At the PBEsol level, Sr6SSe3Te2 in C2/m shows a directionally averaged hole effective mass (harmonic mean) of 0.394 m₀, a Hill shear modulus of 26.78 GPa, a Young's modulus E in the Hill approximation of 66.32 GPa, a highest Γ-point phonon frequency of the simulation cell of 182.9 cm^-1, a Poisson's ratio (Voigt–Reuss–Hill average) of 0.238 and a longitudinal wave speed cL in a polycrystal of 4.097 km s⁻¹.

At the LDA level, Cu₂SnS₃ in Imm2, orthorhombic shows a DOS near EF (about ±0.2 eV) of 0.053 states/eV per atom.

According to BLYP, Na₂LiAg₂AuC₆ in C2, monoclinic (remark: doubtful) has a conduction-band effective mass of 0.43 m₀.

At the r²SCAN level, TiRu₂Al₃ in P4/mmm, tetragonal shows a DOS near EF (about ±0.2 eV) of 0.618 states/eV per atom, a Drude plasma energy ħω_p averaged over directions of 4.574 eV, a Drude plasma frequency for light polarized in the basal plane of 5.011 eV, a c-axis Drude plasma frequency of 3.540 eV, a (ρλ)_avg over directions of 11.20 10⁻¹⁶ Ω m² and a basal-plane ρλ of 9.203 10⁻¹⁶ Ω m².

At the WC level, TaMo₅ in P4/mmm, tetragonal shows a DOS near EF (about ±0.2 eV) of 0.549 states/eV per atom.

According to rVV10, VFe₄ in I4/mmm, tetragonal (remark: doubtful) has a DOS near EF (about ±0.2 eV) of 0.685 states/eV per atom, a spin polarization ratio near the Fermi energy of 19.02 % and a largest local spin magnetic moment μ_spin of 2.445 Bohr magnetons.

At the r²SCAN level, SiGeO₄ in P1, triclinic shows a static relative permittivity of 4.

At the MACE-MPA-0 (machine-learned potential) level, HfPd₅ in Cmmm, orthorhombic shows a lowest optical phonon frequency at Γ (imaginary shown as negative) of 99.65 cm^-1.

At the PBEsol level, HfZrSi in P4/nmm shows a cell volume per atom of 19 Å³/atom.

According to PBEsol, RuIn3 in P42/mnm (+2.4% uniaxial strain along [110], other dimensions held) has a strain energy per atom of 6.689 meV/atom and a σ_uniaxial (tensile > 0) of 3.933 GPa.

According to MACE-MPA-0 (machine-learned potential), Mg₃AlGaO₆ in R3m, rhombohedral has an E_form of -2.6 eV atom⁻¹.

According to rVV10, In₂PbF₄ in I4/mmm, tetragonal has an E_form of -2.1 eV atom⁻¹.